First-principles data

Crystal, Symmetry, Case, Theory, Remark, Theoretical band gap [eV]
Sb4SeTe5, Imm2, "(100) surface, 4.3 Å film", r2SCAN meta-GGA, -, 0.0
CuLa₃, "P4/mmm, no. 123", -, HSE06 hybrid DFT, -, 0.0
IrAsTe, "P2₁/c, no. 14", -, HSE06 hybrid DFT, -, 0.7
Al₂Ga₃N₂P₃(100) surface, "I4̄m2, no. 119", 7.2 Å thick film, HSE12s, "doubtful: the cells may differ in a second way, such as a distortion that only some of them made, so their differences needn't come from the stated change", 1.3
InPt₂Sc₂(100) surface, "P4/mbm, no. 127", 11.3 Å thick film, HSE06 hybrid DFT, -, 0.0
Y7Ni2Se2, Imm2, -, r²SCAN+rVV10, -, 0.0
α-digallium tetrabromide(001) surface, -, 15.0 Å thick film, WC, -, 3.1
W₅Ta₃(110) surface, "P4/mmm, no. 123", 11.3 Å thick film, DFT (PBEsol), -, 0.0
Ga₂BP₃, "Cm, no. 8", -, r2SCAN meta-GGA, -, 1.1
Rh₄YGe₂(001) surface, "P4₂/mnm, no. 136", 3.8 Å thick film, HSE06 hybrid DFT, -, 0.0
Ag₂ThBa₂Se₅(010) surface, "C2/m, no. 12", 8.7 Å thick film, MS1, -, 1.7
GaInB₂As₄(010) surface, "P1, no. 1", 7.4 Å thick film, r2SCAN meta-GGA, -, 0.7
Sc₂SiSe(112̄0) surface, "R3̄m, no. 166", 3.8 Å thick film, HSE06 hybrid DFT, -, 1.0
HfY₅N₆(010) surface, "C2/m, no. 12", 15.2 Å thick film, HSE06 hybrid DFT, -, 0.0
Nb₂Hf₃C₃N₂, -, "(110)-oriented film, ca. 9 Å thick, in the ordered crystal's own setting, outermost C sites occupied by Si", DFT (PBEsol), -, 0.0
FeCo5, P4/mmm, "(110) surface, 3.5 Å film", HSE06 hybrid DFT, -, 0.0